First-principles data

thermal ALD of Mo on Mo(110) using MoO2(acac)2 followed by HCHO, doses: 10 Pa for 2 s then 100 Pa for 10 s, with 5 s purges, acac: acetylacetonate
functional: a mean-field microkinetic model on RPBE//rev-vdW-DF2 (worse than guessing on published processes)
remark: this model missed its lab check; the model has no sink for the precursor's carbon, so any that stays limits growth; saturation is unsure, as dense layers rebuild the surface; no growth of Mo, with solid C favoured; that may be false, as this functional puts deposition too far uphill
net Mo growth per cycle (100 °C): 0.00 atoms/nm²
net Mo growth per cycle (200 °C): 0.00 atoms/nm²
net Mo growth per cycle (300 °C): 0.00 atoms/nm²
net Mo growth per cycle (400 °C): 0.00 atoms/nm²